Relaxed structures from a DFT study of interstitial N at the perfect screw dislocation in Ge (Fd-3m)

They can include metastable forms and reference structures, such as a clean host or a free molecule. Learned potentials proposed many of the starting structures, and made any amorphous part.

The defect in the dipole's cell (Ge576N, charge -1), relaxed in r2SCAN:
577
Lattice="21.2816 -19.7002 2.0054 20.7081 19.7002 -2.014 0 0 16.0607" pbc="T T T"
Ge 30.178 10.271 -1.02
Ge 27.838 9.514 -0.801
Ge 13.869 6.906 -0.651
Ge 13.869 9.365 -0.715
Ge 25.53 6.23 -0.591
Ge 16.186 10.211 -0.58
Ge 23.178 10.29 -0.576
Ge 25.487 13.595 -0.616
Ge 18.561 6.14 -0.484
Ge 20.875 6.986 -0.48
Ge 20.86 9.446 -0.526
Ge 16.177 12.673 -0.545
Ge 23.166 12.751 -0.521
Ge 18.494 13.512 -0.474
Ge 18.601 3.683 -0.334
Ge 18.462 15.971 -0.336
Ge 20.771 16.823 -0.317
Ge 20.7 19.278 -0.056
Ge 21.083 -0.407 0.036
Ge 16.464 0.383 -0.015
Ge 23.421 0.444 0.018
Ge 40.788 0.401 0.005
Ge 14.204 -0.471 0.06
Ge 5.834 0.47 0.086
Ge 21.101 -2.866 0.292
Ge 25.767 -3.656 0.433
Ge 14.126 -2.933 0.38
Ge 5.712 2.917 0.375
Ge 36.065 3.63 0.378
Ge 33.749 2.77 0.486
Ge 28.074 -2.788 0.597
Ge 8.047 3.664 0.635
Ge 11.833 -6.285 0.743
Ge 11.845 -3.868 0.668
Ge 8.046 6.143 0.741
Ge 31.371 7.003 0.849
Ge 30.448 -6.975 0.904
Ge 31.371 9.457 0.933
Ge 30.459 -9.443 0.97
Ge 10.358 9.413 1.025
Ge 9.477 -6.972 1.073
Ge 10.361 6.946 1.101
Ge 32.755 -6.147 1.241
Ge 29.025 3.934 1.208
Ge 29.016 6.336 1.157
Ge 12.69 10.202 1.243
Ge 32.726 -3.657 1.345
Ge 26.68 10.297 1.27
Ge 26.675 12.764 1.338
Ge 7.065 -2.773 1.435
Ge 12.761 2.798 1.413
Ge 15.055 6.108 1.404
Ge 24.368 7.014 1.444
Ge 17.361 9.405 1.443
Ge 24.354 9.475 1.413
Ge 14.998 13.494 1.448
Ge 26.755 3.009 1.523
Ge 22.052 6.17 1.534
Ge 17.375 6.946 1.495
Ge 19.679 10.247 1.481
Ge 19.664 12.706 1.526
Ge 21.978 13.549 1.512
Ge 4.748 -3.638 1.556
Ge 35.067 -2.92 1.591
Ge 15.08 3.647 1.558
Ge 10.763 -0.565 1.679
Ge 19.781 2.86 1.708
Ge 22.088 3.71 1.677
Ge 21.943 16.006 1.657
Ge 26.92 0.567 1.827
Ge 34.889 -0.479 1.91
Ge 17.569 -0.449 2.049
Ge 2.278 0.436 1.986
Ge 12.982 0.371 1.973
Ge 19.876 0.406 2.003
Ge 37.235 0.369 1.991
Ge 24.628 -0.376 2.11
Ge 6.976 -0.34 2.115
Ge 20.026 -16.843 2.271
Ge 22.334 -15.991 2.295
Ge 22.288 -3.68 2.336
Ge 17.612 -2.905 2.291
Ge 37.226 2.82 2.346
Ge 22.313 -13.533 2.434
Ge 19.972 -6.99 2.449
Ge 15.302 -3.747 2.389
Ge 24.615 -2.845 2.407
Ge 30.119 0.663 2.433
Ge 4.538 3.734 2.389
Ge 17.656 -12.76 2.469
Ge 24.629 -12.697 2.514
Ge 17.653 -10.296 2.526
Ge 19.972 -9.454 2.488
Ge 15.312 -6.202 2.525
Ge 22.291 -6.146 2.469
Ge 15.335 -13.599 2.553
Ge 24.627 -10.238 2.554
Ge 26.94 -6.946 2.644
Ge 10.63 -2.89 2.615
Ge 32.571 3.672 2.623
Ge 12.997 -9.479 2.726
Ge 26.943 -9.399 2.699
Ge 12.998 -7.032 2.737
Ge 29.264 -6.137 2.844
Ge 29.254 -3.67 2.767
Ge 9.203 3.004 2.769
Ge 32.559 6.131 2.774
N 28.371 0.098 2.906
Ge 30.181 10.27 3.003
Ge 9.106 0.594 3.051
Ge 30.234 3.01 3.082
Ge 33.964 -7.041 3.242
Ge 8.302 -6.125 3.156
Ge 11.552 6.11 3.179
Ge 8.318 -3.651 3.279
Ge 11.556 3.64 3.321
Ge 27.86 7.017 3.252
Ge 13.861 9.401 3.302
Ge 27.85 9.48 3.254
Ge 31.544 -2.875 3.375
Ge 25.539 6.194 3.445
Ge 13.874 6.934 3.368
Ge 16.186 10.22 3.433
Ge 23.174 10.28 3.437
Ge 25.482 13.581 3.386
Ge 18.552 6.133 3.526
Ge 20.87 6.977 3.53
Ge 20.855 9.438 3.485
Ge 16.171 12.68 3.465
Ge 23.163 12.74 3.489
Ge 18.488 13.521 3.54
Ge 36.252 -3.746 3.589
Ge 3.54 -2.836 3.626
Ge 16.275 2.82 3.625
Ge 25.572 3.731 3.566
Ge 38.564 -2.908 3.69
Ge 23.264 2.891 3.705
Ge 18.589 3.672 3.673
Ge 18.456 15.981 3.676
Ge 20.765 16.828 3.7
Ge 38.493 -0.45 3.932
Ge 3.375 -0.393 3.98
Ge 21.058 -0.42 4.031
Ge 33.707 0.338 4.022
Ge 16.329 0.373 3.999
Ge 23.356 0.436 4.017
Ge 40.804 0.399 3.985
Ge 20.681 19.281 3.977
Ge 14.006 -0.488 4.106
Ge 5.635 0.456 4.065
Ge 23.513 -16.811 4.274
Ge 18.837 -16.037 4.311
Ge 18.783 -3.726 4.314
Ge 21.092 -2.876 4.301
Ge 31.349 -0.537 4.281
Ge 18.801 -6.184 4.449
Ge 14.122 -2.936 4.393
Ge 5.711 2.918 4.392
Ge 36.032 3.633 4.418
Ge 18.82 -13.577 4.456
Ge 25.804 -13.51 4.526
Ge 21.136 -12.734 4.451
Ge 21.13 -10.276 4.499
Ge 23.447 -9.443 4.548
Ge 16.485 -7.022 4.52
Ge 23.443 -6.987 4.506
Ge 25.755 -3.712 4.485
Ge 14.174 -12.77 4.61
Ge 16.486 -9.48 4.55
Ge 25.758 -6.164 4.617
Ge 11.786 -3.683 4.645
Ge 28.571 -0.553 4.645
Ge 33.708 2.787 4.556
Ge 28.127 -12.697 4.704
Ge 14.173 -10.318 4.684
Ge 28.127 -10.241 4.724
Ge 11.786 -6.162 4.745
Ge 7.992 3.853 4.691
Ge 28.083 -2.96 4.757
Ge 8.002 6.272 4.773
Ge 30.455 -6.996 4.92
Ge 31.357 6.937 4.858
Ge 31.355 9.408 4.945
Ge 30.457 -9.456 4.98
Ge 10.364 9.42 5.043
Ge 9.47 -6.964 5.102
Ge 10.358 6.96 5.11
Ge 32.804 -6.277 5.234
Ge 29.048 6.098 5.195
Ge 32.802 -3.851 5.303
Ge 29.064 3.598 5.259
Ge 12.692 10.212 5.286
Ge 26.662 10.316 5.28
Ge 7.074 -2.815 5.416
Ge 15.053 6.092 5.415
Ge 24.347 9.47 5.427
Ge 26.658 12.772 5.355
Ge 12.77 2.759 5.457
Ge 22.043 6.17 5.546
Ge 17.373 6.939 5.509
Ge 24.358 7.008 5.456
Ge 17.36 9.403 5.455
Ge 19.68 10.246 5.492
Ge 19.667 12.707 5.535
Ge 15.005 13.492 5.469
Ge 21.984 13.553 5.522
Ge 4.753 -3.659 5.557
Ge 35.08 -2.924 5.599
Ge 26.732 2.845 5.565
Ge 15.087 3.625 5.574
Ge 9.075 0.547 5.694
Ge 19.768 2.858 5.716
Ge 22.076 3.71 5.684
Ge 21.953 16.014 5.666
Ge 35.063 -0.456 5.903
Ge 17.561 -0.455 6.009
Ge 6.856 -0.389 5.979
Ge 2.277 0.435 6.049
Ge 19.852 0.402 5.978
Ge 26.811 0.392 6.01
Ge 37.354 0.369 5.982
Ge 24.498 -0.428 6.062
Ge 12.863 0.326 6.133
Ge 20.028 -16.848 6.276
Ge 22.338 -16.002 6.304
Ge 17.599 -2.91 6.294
Ge 37.253 2.816 6.347
Ge 22.317 -13.544 6.446
Ge 15.292 -3.759 6.406
Ge 22.245 -3.705 6.351
Ge 24.557 -2.874 6.412
Ge 4.536 3.732 6.401
Ge 17.645 -12.763 6.489
Ge 24.633 -12.707 6.531
Ge 17.645 -10.302 6.545
Ge 19.963 -9.463 6.507
Ge 19.956 -7.003 6.47
Ge 15.305 -6.217 6.531
Ge 22.271 -6.165 6.485
Ge 15.326 -13.603 6.584
Ge 24.625 -10.252 6.571
Ge 9.205 2.869 6.636
Ge 12.978 -9.498 6.711
Ge 26.953 -9.448 6.715
Ge 12.981 -7.036 6.701
Ge 26.948 -6.991 6.664
Ge 32.492 3.628 6.688
Ge 29.297 -3.797 6.793
Ge 10.631 -3.019 6.778
Ge 32.517 6.103 6.813
Ge 29.287 -6.23 6.903
Ge 31.698 -0.597 6.984
Ge 30.173 10.249 7.009
Ge 10.734 -0.611 7.066
Ge 8.279 -6.123 7.18
Ge 11.533 6.103 7.189
Ge 27.844 7.008 7.204
Ge 27.841 9.465 7.229
Ge 33.968 -7.03 7.3
Ge 8.277 -3.655 7.327
Ge 31.618 -3.023 7.252
Ge 30.183 2.835 7.333
Ge 11.518 3.63 7.306
Ge 13.871 9.363 7.312
Ge 25.532 6.172 7.444
Ge 13.87 6.903 7.378
Ge 16.187 10.209 7.448
Ge 23.174 10.29 7.449
Ge 25.483 13.597 7.409
Ge 18.558 6.14 7.542
Ge 20.872 6.985 7.545
Ge 20.856 9.446 7.501
Ge 16.18 12.671 7.48
Ge 23.163 12.752 7.506
Ge 36.263 -3.749 7.595
Ge 3.56 -2.838 7.629
Ge 16.289 2.827 7.649
Ge 25.557 3.705 7.567
Ge 18.495 13.512 7.554
Ge 38.569 -2.907 7.712
Ge 23.242 2.879 7.709
Ge 18.595 3.682 7.689
Ge 18.467 15.972 7.688
Ge 20.773 16.826 7.71
Ge 33.816 0.305 7.934
Ge 38.497 -0.451 7.97
Ge 3.512 -0.391 8
Ge 20.979 -0.428 8.038
Ge 16.46 0.381 8.003
Ge 23.275 0.422 7.997
Ge 40.787 0.404 8.012
Ge 20.7 19.281 7.959
Ge 14.201 -0.473 8.083
Ge 27.822 -0.416 8.127
Ge 5.833 0.469 8.114
Ge 23.507 -16.809 8.298
Ge 18.853 -16.028 8.32
Ge 18.756 -3.73 8.33
Ge 21.061 -2.883 8.313
Ge 14.122 -2.937 8.407
Ge 30.046 0.526 8.358
Ge 5.713 2.916 8.405
Ge 36.057 3.622 8.418
Ge 18.83 -13.57 8.467
Ge 21.145 -12.728 8.462
Ge 21.138 -10.27 8.512
Ge 16.464 -7.033 8.538
Ge 23.449 -6.973 8.517
Ge 18.779 -6.19 8.464
Ge 25.755 -3.685 8.478
Ge 33.743 2.752 8.537
Ge 25.807 -13.512 8.551
Ge 14.14 -12.78 8.633
Ge 16.469 -9.493 8.567
Ge 23.456 -9.432 8.561
Ge 25.77 -6.145 8.621
Ge 28.076 -2.849 8.642
Ge 14.142 -10.31 8.699
Ge 11.841 -3.875 8.697
Ge 8.049 3.66 8.666
Ge 28.122 -12.682 8.775
Ge 28.128 -10.232 8.777
Ge 11.828 -6.295 8.773
Ge 8.049 6.137 8.775
Ge 31.346 6.972 8.886
Ge 30.471 -9.48 9.018
Ge 30.479 -7.027 8.959
Ge 31.356 9.433 8.967
Ge 9.473 -6.988 9.104
Ge 10.366 6.932 9.141
Ge 10.368 9.394 9.07
Ge 28.993 6.273 9.21
Ge 32.787 -6.187 9.273
Ge 28.982 3.849 9.268
Ge 12.7 10.184 9.281
Ge 26.676 10.297 9.283
Ge 32.783 -3.71 9.357
Ge 12.764 2.796 9.444
Ge 15.056 6.108 9.436
Ge 24.351 9.472 9.433
Ge 26.673 12.764 9.358
Ge 7.063 -2.774 9.464
Ge 17.376 6.944 9.526
Ge 24.361 7.01 9.457
Ge 17.361 9.404 9.474
Ge 19.678 10.247 9.511
Ge 15.012 13.482 9.483
Ge 21.975 13.552 9.54
Ge 4.745 -3.636 9.585
Ge 35.108 -2.935 9.62
Ge 26.709 2.906 9.599
Ge 15.082 3.645 9.59
Ge 22.045 6.169 9.558
Ge 19.661 12.707 9.557
Ge 10.768 -0.565 9.711
Ge 19.767 2.858 9.734
Ge 22.073 3.708 9.698
Ge 21.94 16.009 9.688
Ge 35.024 -0.481 9.909
Ge 2.278 0.439 10.009
Ge 12.989 0.37 10.005
Ge 19.833 0.404 10.03
Ge 26.626 0.446 10.008
Ge 37.327 0.375 10.011
Ge 17.539 -0.453 10.08
Ge 24.372 -0.406 10.067
Ge 6.973 -0.342 10.145
Ge 20.03 -16.841 10.293
Ge 22.337 -15.988 10.322
Ge 17.597 -2.91 10.321
Ge 15.29 -3.754 10.42
Ge 22.238 -3.705 10.356
Ge 24.543 -2.854 10.408
Ge 37.256 2.826 10.368
Ge 4.54 3.736 10.418
Ge 22.316 -13.53 10.462
Ge 17.65 -12.767 10.501
Ge 24.632 -12.692 10.545
Ge 19.963 -9.464 10.518
Ge 19.954 -7.004 10.479
Ge 22.268 -6.163 10.496
Ge 15.33 -13.61 10.587
Ge 17.645 -10.306 10.557
Ge 24.633 -10.232 10.585
Ge 15.301 -6.211 10.556
Ge 10.632 -2.891 10.644
Ge 26.951 -9.392 10.733
Ge 26.959 -6.935 10.676
Ge 32.549 3.654 10.662
Ge 12.983 -9.495 10.758
Ge 12.988 -7.045 10.768
Ge 29.314 -3.669 10.764
Ge 9.205 3.001 10.801
Ge 32.544 6.122 10.814
Ge 29.298 -6.143 10.878
Ge 30.099 0.607 10.967
Ge 30.176 10.278 11.03
Ge 9.106 0.591 11.082
Ge 8.3 -6.126 11.182
Ge 30.196 3.023 11.196
Ge 11.556 6.103 11.217
Ge 33.984 -7.063 11.279
Ge 8.318 -3.652 11.307
Ge 27.834 7.051 11.266
Ge 13.865 9.397 11.343
Ge 27.84 9.503 11.272
Ge 31.635 -2.91 11.376
Ge 11.56 3.634 11.356
Ge 13.877 6.93 11.405
Ge 25.481 13.585 11.409
Ge 25.52 6.214 11.467
Ge 20.855 9.437 11.515
Ge 16.19 10.216 11.469
Ge 23.172 10.284 11.458
Ge 16.175 12.675 11.505
Ge 23.161 12.744 11.515
Ge 36.276 -3.759 11.622
Ge 25.535 3.757 11.586
Ge 18.553 6.132 11.559
Ge 20.87 6.976 11.56
Ge 18.489 13.519 11.577
Ge 38.583 -2.91 11.723
Ge 3.537 -2.833 11.655
Ge 16.278 2.819 11.659
Ge 23.236 2.897 11.732
Ge 18.591 3.671 11.708
Ge 18.457 15.979 11.717
Ge 20.765 16.828 11.736
Ge 27.986 -0.345 11.909
Ge 38.546 -0.452 11.964
Ge 3.368 -0.39 12.009
Ge 16.335 0.375 12.045
Ge 23.267 0.444 12.042
Ge 33.995 0.381 12.017
Ge 40.841 0.403 12.018
Ge 20.685 19.281 12.022
Ge 14.011 -0.486 12.145
Ge 20.997 -0.421 12.069
Ge 5.632 0.457 12.095
Ge 23.516 -16.809 12.302
Ge 18.859 -16.026 12.339
Ge 18.769 -3.73 12.346
Ge 21.074 -2.876 12.329
Ge 31.79 -0.578 12.266
Ge 14.123 -2.935 12.427
Ge 5.71 2.919 12.421
Ge 36.074 3.652 12.44
Ge 18.832 -13.566 12.485
Ge 21.148 -12.721 12.481
Ge 21.141 -10.26 12.528
Ge 23.457 -6.957 12.529
Ge 18.792 -6.188 12.479
Ge 25.751 -3.644 12.479
Ge 25.806 -13.507 12.556
Ge 14.165 -12.781 12.642
Ge 16.48 -9.485 12.58
Ge 23.461 -9.42 12.576
Ge 16.478 -7.026 12.551
Ge 25.778 -6.113 12.634
Ge 28.067 -2.78 12.608
Ge 33.759 2.811 12.567
Ge 28.129 -12.695 12.735
Ge 14.165 -10.326 12.715
Ge 11.787 -3.681 12.676
Ge 7.992 3.853 12.721
Ge 28.131 -10.239 12.755
Ge 11.785 -6.159 12.775
Ge 8.003 6.272 12.803
Ge 31.36 6.975 12.886
Ge 30.46 -9.456 13.015
Ge 30.466 -6.994 12.952
Ge 31.36 9.437 12.974
Ge 9.469 -6.958 13.13
Ge 10.358 6.962 13.142
Ge 10.363 9.423 13.076
Ge 29.03 6.211 13.218
Ge 32.82 -6.297 13.268
Ge 32.824 -3.875 13.342
Ge 29.023 3.753 13.278
Ge 12.689 10.216 13.324
Ge 26.657 10.336 13.304
Ge 7.074 -2.813 13.445
Ge 26.656 12.786 13.381
Ge 12.774 2.758 13.492
Ge 15.056 6.091 13.451
Ge 17.376 6.938 13.543
Ge 24.349 7.032 13.48
Ge 17.364 9.401 13.49
Ge 24.343 9.488 13.452
Ge 19.683 10.244 13.525
Ge 15.002 13.492 13.507
Ge 4.752 -3.656 13.584
Ge 35.103 -2.935 13.629
Ge 26.712 2.948 13.589
Ge 15.091 3.624 13.61
Ge 22.043 6.174 13.58
Ge 19.67 12.706 13.569
Ge 21.987 13.551 13.554
Ge 9.074 0.547 13.724
Ge 22.078 3.713 13.726
Ge 21.954 16.012 13.7
Ge 19.773 2.86 13.755
Ge 35.188 -0.468 13.945
Ge 26.801 0.494 13.853
Ge 6.854 -0.387 14.009
Ge 24.507 -0.379 14.04
Ge 19.873 0.407 14.049
Ge 37.445 0.378 14.029
Ge 17.578 -0.449 14.064
Ge 2.28 0.435 14.087
Ge 12.866 0.326 14.17
Ge 20.043 -16.843 14.307
Ge 22.349 -15.995 14.334
Ge 17.607 -2.905 14.333
Ge 15.299 -3.752 14.441
Ge 22.259 -3.684 14.372
Ge 24.569 -2.829 14.427
Ge 37.276 2.824 14.377
Ge 4.536 3.735 14.432
Ge 22.326 -13.535 14.477
Ge 17.66 -12.75 14.518
Ge 19.972 -9.45 14.536
Ge 19.966 -6.99 14.497
Ge 22.282 -6.146 14.511
Ge 15.343 -13.586 14.612
Ge 24.641 -12.694 14.56
Ge 17.654 -10.29 14.573
Ge 24.634 -10.236 14.599
Ge 15.31 -6.209 14.563
Ge 12.984 -9.483 14.74
Ge 26.96 -9.423 14.738
Ge 12.986 -7.024 14.731
Ge 26.954 -6.957 14.68
Ge 29.259 -3.664 14.749
Ge 9.204 2.87 14.666
Ge 32.528 3.67 14.687
Ge 10.633 -3.015 14.809
Ge 31.749 -0.609 14.844
Ge 32.537 6.14 14.829
Ge 29.274 -6.136 14.881
Ge 10.733 -0.608 15.098
Ge 8.28 -6.116 15.208
Ge 11.532 6.104 15.219
Ge 27.837 7.074 15.237
Ge 33.961 -7.023 15.348
Ge 31.605 -3.004 15.251
Ge 30.191 2.983 15.262
Ge 11.517 3.631 15.336
Ge 8.279 -3.65 15.356
Ge 36.252 -3.75 15.644
Ge 25.553 3.781 15.596
Ge 3.562 -2.84 15.662
Ge 16.294 2.828 15.685
Ge 38.561 -2.906 15.753
Ge 23.266 2.897 15.75
Ge 27.852 -0.383 15.898
Ge 33.838 0.325 15.884
Ge 38.497 -0.453 16.044
Ge 3.514 -0.392 16.037
Ge 30.049 0.639 15.988
Ge 23.508 -16.808 16.331
Ge 18.87 -16.019 16.35
Ge 18.787 -3.713 16.363
Ge 18.84 -13.561 16.497
Ge 21.153 -12.719 16.492
Ge 21.146 -10.26 16.541
Ge 23.459 -6.958 16.543
Ge 18.797 -6.175 16.495
Ge 25.807 -13.508 16.58
Ge 16.482 -9.477 16.596
Ge 23.463 -9.42 16.59
Ge 16.48 -7.017 16.568
Ge 25.778 -6.124 16.644
Ge 14.158 -12.755 16.658
Ge 14.155 -10.288 16.726
Ge 28.122 -12.674 16.801
Ge 28.124 -10.222 16.8
